Computed values

Within r²SCAN, a (0001) slab of Zr₃B₄Se (P-6m2, No. 187) is found to have a specific surface energy of 1.32 J m⁻². Within r²SCAN, the (010) surface of NaCuMgSiS4 (Pc) is found to have a specific surface energy of 0.42 J m⁻². Within r²SCAN, the (112) surface of HfTaZnGa4Ge (Pmm2) is found to have a specific surface energy of 1.40 J m⁻². A (100) slab of Hf₅BN₄ (I4/m, No. 87) was studied in r²SCAN, where its specific surface energy equals 2.18 J m⁻². The (101) surface of Cd2Sb2O4IBr (Pm) was studied in r²SCAN+rVV10, where its specific surface energy equals 0.34 J m⁻². Within r²SCAN, a (10-1) slab of CuMgHg₂GaTe₅ (C2, No. 5) is found to have a specific surface energy of 0.25 J m⁻². A (110) slab of KSnAsTe (P4/mbm, No. 127) was studied in r²SCAN+rVV10, where its specific surface energy equals 0.32 J m⁻². Within r²SCAN+rVV10, a (10-3) slab of Na₄InGa₃Bi₂Sb₁₄ (Pm, No. 6) (remark: may be polar) is found to have a specific surface energy of 0.54 J m⁻². Within r²SCAN, the (112) surface of Li2EuHfF8 (I-4) is found to have a specific surface energy of 0.51 J m⁻². A (101) slab of Ta₈MoGa₂Sn (P4₂/mmc, No. 131) was studied in r²SCAN, where its specific surface energy equals 2.30 J m⁻². A (11-20) slab of ZnAl₅As₆ (P31m, No. 157) was studied in r²SCAN, where its specific surface energy equals 0.73 J m⁻². Within r²SCAN, a (001) slab of MnFeSi₂ (P2₁, No. 4) is found to have a specific surface energy of 1.89 J m⁻². Within r²SCAN, a (11-20) slab of Ta₆Zn₇ (R-3m, No. 166) is found to have a specific surface energy of 2.36 J m⁻². A (10-10) slab of Tl₃PO₄ (P6₃, No. 173) was studied in r²SCAN, where its specific surface energy equals 0.16 J m⁻². A (110) slab of CuAlSi₂As₄ (Pc, No. 7) was studied in r²SCAN (remark: may be polar), where its specific surface energy equals 0.73 J m⁻². Within r²SCAN, a (0001) slab of SrHf(BO₃)₂ (R-3, No. 148) is found to have a specific surface energy of 0.89 J m⁻².